Simulation summary

crystal; method; nearest-neighbour Ta–Ta spacing (minimum) [angstrom]
Σ5 (790)/(11 -3 0)[001] asymmetric tilt grain boundary in bcc Ta; r²SCAN; 2.64